Computed values

1. Ga3In2As4Sb (space group R3m, #160): PET-OMat-S+D3(BJ) (machine-learned potential) Voigt–Reuss–Hill shear modulus 26.94 GPa, Young's modulus (Voigt–Reuss–Hill average) 69.36 GPa, C11 90.24 GPa, C12 34.96 GPa, C13 32.45 GPa, C33 110.2 GPa